{"formula": "monoclinic HgZn7Te8", "sg": "Pm", "case": "(010) in-plane biaxial strain of +3%", "xc": "Stillinger-Weber (force field)", "energy difference ΔE with respect to the unstrained lattice [meV/atom]": 12.94, "⟨σ∥⟩ (tension positive) [GPa]": 2.368}